formula & symmetry & case & theory & ionization potential (IP) [eV] \\
\hline
V$_{2}$MgO$_{2}$F$_{8}$ & C2/m & freestanding sheet, 3L & HISS & 11.97 \\